Relaxed structures from a DFT study of the gas-phase ligand exchange HfF4 + SiCl(CH3)3 → HfClF3 + SiF(CH3)3

They can include metastable forms and fragments. Learned potentials proposed many of the starting structures.

The products' complex (3 C, 1 Cl, 4 F, 9 H, 1 Hf and 1 Si atoms, singlet), relaxed in ωB97X-D3(BJ):
19
pbc="F F F"
Hf 2.695 0.917 0.778
F 4.249 2.001 0.923
F 2.66 0.695 -1.126
F 0.857 -0.434 0.545
F 3.26 -0.579 1.82
C -0.85 -2.046 -0.946
H -0.08 -2.194 -1.719
H -0.76 -2.856 -0.206
H -1.837 -2.133 -1.429
Si -0.676 -0.386 -0.147
C -1.824 -0.119 1.277
H -1.598 0.83 1.786
H -1.745 -0.936 2.011
H -2.867 -0.081 0.922
C -0.643 1.011 -1.358
H 0.16 0.874 -2.098
H -1.604 1.053 -1.895
H -0.493 1.976 -0.852
Cl 1.095 2.406 1.713

The reactants' complex (3 C, 1 Cl, 4 F, 9 H, 1 Hf and 1 Si atoms, singlet), relaxed in ωB97X-D3(BJ):
19
pbc="F F F"
Hf 1.156 -1.887 -2.149
F 0.711 -0.282 -3.103
F 2.703 -2.432 -3.122
F 1.958 -1.626 -0.413
F 0.032 -3.415 -2.425
C 0.702 1.458 -0.324
H 0.342 1.723 -1.329
H 0.87 2.389 0.242
H 1.669 0.943 -0.417
Si -0.533 0.426 0.592
C -2.132 1.32 0.882
H -1.967 2.168 1.566
H -2.542 1.715 -0.061
H -2.884 0.656 1.335
C 0.145 -0.374 2.117
H 1.028 -0.981 1.869
H 0.446 0.402 2.841
H -0.607 -1.018 2.597
Cl -1.099 -1.185 -0.697
